Zr-site Sn in amorphous ZrB2, averaged over sites by DFT (r2SCAN) (remark: not checked against measurements; a learned potential made the glass; some hops differ from the host atom's; sites were chosen for an easy hop of the host's atom) → binding energy to a neighbouring Zr vacancy (positive if they attract) 0.31 eV